## beta-gallium(III) oxide, complex of a H interstitial and Li incorporated on the Ga sublattice, charge +1, spin 1, on the Ga site with 4 O at a mean 1.84 Å, about Cs symmetry, nucleus: Ga with 4 O at 1.83 to 1.86 Å, 3.26 Å from the atom with the most spin, mean of 2 alike
hybrid DFT (HSE06) results
remark: the isotropic part lacks core polarization
⁶⁹Ga A-tensor eigenvalue of least magnitude: -9.24 MHz
middle principal value of A(⁶⁹Ga) by magnitude: -10.0 MHz
largest-magnitude principal value of the ⁶⁹Ga hyperfine tensor: -10.1 MHz

## wurtzite gallium nitride, Os incorporated on the Ga sublattice, charge +2, spin 1/2, about Cs symmetry, nucleus: Ga with 4 N at 1.91 to 2.06 Å, 3.17 Å from the atom with the most spin, mean of 2 alike
hybrid DFT (HSE06) results
remark: the isotropic part lacks core polarization
⁶⁹Ga A-tensor eigenvalue of least magnitude: 41.2 MHz
middle principal value of A(⁶⁹Ga) by magnitude: 41.5 MHz
largest-magnitude principal value of the ⁶⁹Ga hyperfine tensor: 61.0 MHz

## ZB gallium arsenide, Co interstitial, charge +1, spin 1, about Td symmetry, nucleus: Ga with 4 As at 2.45 to 2.46 Å, 8.39 Å from the atom with the most spin, mean of 24 alike
hybrid DFT (HSE06) results
remark: the isotropic part lacks core polarization
⁶⁹Ga A-tensor eigenvalue of least magnitude: 0.96 MHz
middle principal value of A(⁶⁹Ga) by magnitude: 1.01 MHz
largest-magnitude principal value of the ⁶⁹Ga hyperfine tensor: 1.18 MHz